DFT-HSE06 run on CrNi3P4 (Pm) finished: calculated band gap = 0.00 eV